DFT results

With r2SCAN+rVV10, we obtain for the reaction O-H* + Ru(EtCp)2 → O-Ru(EtCp)* + EtCpH (Ru(EtCp)2 = bis(ethylcyclopentadienyl)ruthenium) at a full inhibitor layer of (3-aminopropyl)triethoxysilane (bound by APTES + H* → SiC7H18NO2* + C2H6O; 1.4 per nm²) on amorphous SiO2 with 4.1 OH/nm² (supercell area of 1.45 nm²) (remark: an unconfirmed saddle; one patch of a glass that a learned potential made; the slab has a lower form) a Bader charge of the reacting O atom at the transition state of -1.54 e, a Bader charge of the reacting H atom at the transition state of 0.26 e, a Bader charge of the reacting Ru atom at the transition state of 0.79 e and a Bader charge of the reacting C atom at the transition state of -0.14 e.
With r2SCAN+rVV10, we obtain for the band of the antisymmetric deformation of CH3 bonded to N (the lower in wavenumber of 2 such; 2 modes per cell) at the reacting site before the step NMe2* + H* → HNMe2 (earlier: HNMe2 dissociates at a bond to H) on clean Ru(0001) surface (simulation cell of 1.0 nm²) (remark: such values missed their lab check in r2SCAN+rVV10) a harmonic wavenumber (intensity-weighted mean) of 1377 cm-1 and a harmonic wavenumber with D in place of H of 987 cm-1.
Calculations on the reaction Zr(NMe2)4 → C8H23N4Zr* + H* (by C-H scission, on the surface's metal atoms; Zr(NMe2)4 = tetrakis(dimethylamido)zirconium) at a full inhibitor layer of aniline (bound by aniline → C6H6N* + ½ H2; 4.5 per nm²) on bare TiN(100) (1.78 nm² cell, gas at 10 Pa) with transition-state theory on optB88-vdW//r2SCAN+rVV10 (remark: not checked against measurements; a higher saddle may lie on the way; an unconfirmed saddle; assumes that the H is carried off; its electronic state is in doubt; with estimated vibrations) yield a log10 of the net rate per site in s⁻¹, ignoring competing reactions (150 °C) of -32.4, a log10 of the net rate per site in s⁻¹, ignoring competing reactions (250 °C) of -27.7 and a log10 of the net rate per site in s⁻¹, ignoring competing reactions (350 °C) of -24.5.
Calculations on AlCl3 adsorbed on Al-terminated RuAl(100) precovered with 3.1 (Cp) per nm² (1.61 nm² cell) with RPBE//rev-vdW-DF2 (remark: the same calculation in rev-vdW-DF2 missed its lab check on clean surfaces; an adsorbed state may be short-lived) yield an adsorption energy (negative if bound) of -0.47 eV.
Calculations on a F interstitial in 4H-SiC in P6_3mc, no. 186 (4H phase, in the +1 charge state) with DFT-r2SCAN (remark: such values missed their lab check; the frozen core may make Si's shifts 10 to 20% too large) yield an initial-state Si 2p binding-energy shift from the perfect crystal (one atom 3.2 Å from the defect's centre) of 0.45 eV.
With transition-state theory on rev-vdW-DF2//r2SCAN+rVV10, we obtain for the reaction GeH3(g) + H* → GeH4(g) (abstraction by a radical) at a surface Si atom on H-covered Si(001)-2×1 (2.36 nm² cell) (remark: r2SCAN+rVV10 missed its lab check on barriers; a barrierless path may exist) a log10 of the rate of crossing the barrier in s⁻¹ (from the gas at 1 Torr, per free site, 800 °C) of 4.6 and a log10 of the rate of crossing the barrier in s⁻¹ (from the gas at 1 Torr, per free site, 1000 °C) of 4.5.
With r2SCAN+rVV10, we obtain for the reaction Hf* + 4 Cl* + CH3CN(g) → Hf vacancy + HfCl4(CH3CN)(g) at a top Hf atom (originally bonded to 4 O and 3 Cl) on m-HfO2(-111) chlorinated to 9.2 Cl per nm² (cell area 1.31 nm²) (remark: not checked against measurements; includes the strain of a crowded layer; may include a rearrangement of the surface) an overall reaction energy per atom removed of 0.75 eV.
With rev-vdW-DF2 on r2SCAN+rVV10 geometries, we obtain for the reaction Si-O + HF → Si-F + H-O of one molecule with one Si-O bond in OSG (SiCOH) with one methyl group per three Si atoms (modeled as Si30C10O55H30) (r(Si–O) = 1.63 Å, θ(Si–O–Si) = 151°, one bond selected for low E_product, attacked Si CN = 3 (O) + 1 (C), leaving O CN = 2 (Si)) (remark: the same calculation in r2SCAN+rVV10 missed its lab check on reaction energies; the glass is a bond-switching model) a reaction energy (from the free gas and the empty glass, negative if favourable) of -0.89 eV.
With PBE0-D3(BJ)//ωB97X-D3(BJ), we obtain for gaseous MoOCl(OEt)⁻ (doublet, anion of: chloro(ethoxo)oxomolybdenum) an electronic energy of the quartet relative to the doublet of 0.14 eV.
Calculations on gas-phase InHCl2 fragmenting into InCl2 and atomic hydrogen with r2SCAN-D4//ωB97X-D3(BJ) (remark: not checked against measurements) yield a bond dissociation energy at 0 K of 2.73 eV.
Calculations on an F atom (in C4F5; bonded to C; F-C 1.30 Å) of reacted hexafluorobutadiene (split into F (on Ir) and C4F5 (on Ir and O)) on Ir(111)-(2×2)-O (θ = 1/4, fcc sites) (adsorbed at a surface density of 0.98 × 10¹⁴ per cm²) with RPBE ΔSCF on r2SCAN+rVV10 geometries (remark: its lab check passed, but had no case like this; other products may be lower) yield a core-level F 1s binding energy (from the Fermi level, calibrated to one measured line) of 686.66 eV.
With rev-vdW-DF2, we obtain for the CH3CH2OH + Br → CH3CH2O + HBr reaction with all species adsorbed on W(110) (remark: not checked against measurements) a reaction energy (each species adsorbed separately) of 0.98 eV.
With DD-RSH-CAM, we obtain for B incorporated on the N sublattice in α-Si3N4 (Wyckoff 2a site, 3-fold coordinated by Si, mean neighbour distance 1.73 Å) a zero phonon line (hole capture at charge -1) of 4.67 eV, a relaxation energy (hole capture at charge -1) of 1.29 eV, a mean phonon energy (hole capture at charge -1) of 69 meV, a lower bound on the Huang Rhys factor (hole capture at charge -1) of 18.7, a classical barrier to nonradiative capture (hole capture at charge -1) of 2.20 eV and an emission peak if radiative (hole capture at charge -1) of 3.37 eV.
Calculations on interstitial H (charge 0; as H on metal; nearest metals Zn at 1.6 Å, Ga at 2.6 Å, Zn at 3.2 Å, Ga at 3.4 Å and In at 3.4 Å) in amorphous In-Ga-Zn-O (In:Ga:Zn = 1:2:1) with LAK on r2SCAN geometries (remark: not checked against measurements; a learned potential made the glass; the structure isn't a minimum in HSE06; this form is never the stable one in HSE06) yield a standard deviation of the whole ESR pattern from In, Ga and H hyperfine splittings of 13.8 mT, a standard deviation of the whole ESR pattern from In, Ga and H hyperfine splittings (without the nucleus that adds most) of 2.7 mT and a participation ratio of the spin (as a share of a cell of about 170 atoms) of 0.028.
Calculations on a polar tetragonal (P4mm) BaTiO3(001) slab between the (001) faces of two short-circuited aluminum electrodes (17 cation planes thick, ending in TiO2, fcc Al strained to fit the film, abrupt single-domain model) with r2SCAN+rVV10 (remark: not checked against measurements; carriers spilled into the film in r2SCAN+rVV10, so barriers and fields reflect a pinned band edge, not the interface) yield an out-of-plane electric field in the film (negative if it opposes the polarization) of 0.0 MV/cm.
With RPBE, we obtain for a single F adatom on Al(111) (remark: the same calculation in r2SCAN+rVV10 missed its lab check on barriers) a hopping diffusion barrier in the easiest direction of 0.295 eV.
Calculations on a single Ru atom adsorbed at an A-type, square-microfaceted step of Ag(111) with transition-state theory on r2SCAN+rVV10 (remark: this method missed its lab check on barriers; the adatom is metastable, as it's lower once it enters or rearranges the surface) yield a rate per path of hopping along the step's foot (25 °C) of 400000 s⁻¹, a rate per path of hopping along the step's foot (100 °C) of 9.8e+06 s⁻¹, a rate per path of hopping along the step's foot (250 °C) of 3.8e+08 s⁻¹ and a rate per path of hopping along the step's foot (400 °C) of 2.9e+09 s⁻¹.
With r2SCAN+rVV10, we obtain for an adsorbed tungsten cluster of 6 atoms on clean TiC(100) (most favorable adsorption geometry found, cluster unreacted with the surface) (remark: this method missed its lab check) a binding energy per atom against isolated adatoms (positive if bound) of 1.29 eV, an energy to detach one atom as an isolated adatom of 1.79 eV, an energy per atom relative to the bulk metal of 2.03 eV, a binding energy per atom against free atoms (positive if bound) of 6.32 eV and an energy to split into adsorbed clusters of 4 and 2 atoms of 2.66 eV.
With r2SCAN+rVV10, we obtain for N2H4 on Mo(110) bearing a (2×1) half layer of O at threefold sites (molecularly adsorbed at 0.89 per nm²) a deformation energy of the surface of 0.35 eV, a deformation energy of the adsorbate of 0.32 eV, an interaction energy of the deformed adsorbate and surface of -2.40 eV, a nonlocal dispersion term of the adsorption energy of -0.33 eV, a zero-point energy change on adsorption of 0.10 eV and a highest harmonic wavenumber of the adsorbate of 3494 cm-1.
With scalar-relativistic PBE0, we obtain for an isolated B⁰–Tc⁰ atom pair (lowest-energy state found, zero impact parameter, as a function of c.m. collision energy) (remark: not checked against measurements) a distance of closest approach (at 1 eV) of 1.323 Å, a distance of closest approach (at 3 eV) of 1.273 Å, a distance of closest approach (at 10 eV) of 1.161 Å, a distance of closest approach (at 30 eV) of 1.002 Å, a distance of closest approach (at 100 eV) of 0.783 Å and a distance of closest approach (at 300 eV) of 0.578 Å.
With r2SCAN+rVV10 with HSE06 band edges, we obtain for Cl incorporated on the Sb sublattice in AlSb a zero phonon line (hole capture at charge +1) of 0.89 eV, a relaxation energy (hole capture at charge +1) of 0.24 eV, a mean phonon energy (hole capture at charge +1) of 24 meV, a lower bound on the Huang Rhys factor (hole capture at charge +1) of 10.2, a classical barrier to nonradiative capture (hole capture at charge +1) of 0.43 eV and an emission width at 300 K (hole capture at charge +1) of 0.27 eV.
Calculations on the gas-phase ion-pair dissociation e⁻ + IrOF2 → IrOF⁺ + F⁻ + e⁻ with ωB97M-V//ωB97X-D3(BJ) (remark: not checked against measurements) yield a thermochemical threshold energy at 0 K of 10.50 eV.
Calculations on the coherent (111) twin boundary in InP in F-43m, no. 216 (rotational twin, 2% biaxial compressive strain in-plane) with HSE06 on r2SCAN geometries yield a step in an electron's potential energy across the fault (going towards the cation face) of 0.010 eV.
With DD-PBE0 + transition-state theory with r2SCAN prefactors, we obtain for H interstitial in amorphous In-Ga-Zn-O (In:Ga:Zn = 1:1:2) (structure 4, 162 atoms per cell) (remark: a learned potential made the glass; the activation energy is too high, to judge by measurements) a log10 of the defect's diffusivity in cm²/s (charge +1, at 100 °C) of -21.9, a log10 of the defect's diffusivity in cm²/s (charge +1, at 200 °C) of -17.5, a log10 of the defect's diffusivity in cm²/s (charge +1, at 300 °C) of -14.7 and a log10 of the defect's diffusivity in cm²/s (charge +1, at 400 °C) of -12.7.
With RPA@PBEsol//r2SCAN+rVV10, we obtain for SiMe3(NMe2) adsorbed on bare monoclinic ZrO2(-111) (molecularly adsorbed at 0.75 per nm²) (remark: not checked against measurements) an adsorption energy (negative if bound) of -1.13 eV.
With r2SCAN + T-matrix, we obtain for Be incorporated on the Zn sublattice in ZnSe (electrically neutral) (remark: not checked against measurements; a lower structure may have been missed; this charge state may not be the stable one) a resonant phonon-scattering frequency of 3.1 THz.
Calculations on a H interstitial in Ge (total magnetization (μB): 1 for q = 0, 0 for q = -1, metastable minimum for q = 0) with HISS (remark: one charge is never the lowest (negative U); such values missed their lab check) yield a vertical emission energy if radiative (electron capture at charge 0) of 0.61 eV, a vertical photoionization energy (electron release from charge -1) of 0.98 eV, a vertical emission energy if radiative (hole capture at charge -1) of 0.08 eV and a vertical photoionization energy (hole release from charge 0) of 0.45 eV.
With DFT-r2SCAN, we obtain for an In atom (bonded to 5 O and 1 H; to 6 O without the defect; 2.11 Å from the defect) at an O vacancy holding one H (charge +1; as H on metal; the missing O was bonded to 2 In and 1 Ga; nearest metals In at 2.0 Å, In at 2.1 Å, Ga at 2.8 Å, In at 3.1 Å and Ga at 3.2 Å) in a-InGaO (In:Ga = 2:1) (remark: not checked against measurements; a learned potential made the glass; includes a lasting rearrangement of the glass; without the cell's charged background, about 0.2 eV higher per unit of positive charge; with the core hole its sign may differ) an initial-state In 1s binding-energy shift (relative to its element's mean in the defect-free film) of -0.23 eV and an initial-state In 1s binding-energy shift (relative to the same atom without the defect) of 0.35 eV.
Calculations on an O atom (bonded to Ru, and to Ga of the surface) of intact adsorbed RuO4 on bare a-InGaZnO4 (adsorbed at a surface density of 0.86 × 10¹⁴ per cm²) with r2SCAN ΔSCF on r2SCAN+rVV10 geometries (remark: not checked against measurements; one small patch, and a learned potential made the glass) yield an initial-state part of the O 1s shift (relative to O bonded to Ru in gaseous RuO4) of -0.22 eV.
Calculations on the reaction O-H* + MoCl5 → O-MoCl4* + HCl at a full inhibitor layer of phenol (bound by phenol + OH* → C6H5O* + H2O; 3.6 per nm²), less one molecule per cell, on amorphous Al2O3 with 7.2 OH/nm² (supercell area of 1.11 nm²) with r2SCAN+rVV10 (remark: not checked against measurements; one patch of a glass that a learned potential made; the slab has a lower form) yield a transition-state energy (relative to the separated reactants) of -0.24 eV, an activation barrier (from the adsorbed state) of 1.07 eV, a shift of the transition-state energy by the inhibitor (inhibited less uninhibited surface, each at its best site) of 1.08 eV, a reaction energy (from the separated reactants to the adsorbed products) of -0.82 eV and a reaction energy (from the separated reactants to the separated products) of -0.63 eV.
Calculations on layered hexagonal phase of GaN with a scandium cation fraction of 20.8%, constrained to stay flat (stress-free, Ga38Sc10N48 SQS supercell, one configuration) with r2SCAN+rVV10 (remark: not checked against measurements) yield an energy relative to the wurtzite phase of 303.8 meV per formula unit.
Calculations on solid In(C4H10NO)(Me)2 (C4H10NO has SMILES CNCCC[O-]) (molecular crystal, space group P21, 2 formula units per primitive cell, hypothetical packing copied from the Ga analogue) with PBE0-D4//rev-vdW-DF2 (remark: the same calculation in rev-vdW-DF2 missed its lab check on differences between like compounds; the real compound may be bridged, and far less volatile) yield a static sublimation energy (no vibrations) of 117.9 kJ/mol, a sublimation enthalpy at 298 K of 111.6 kJ/mol and a D4 dispersion part of the static sublimation energy of 76.9 kJ/mol.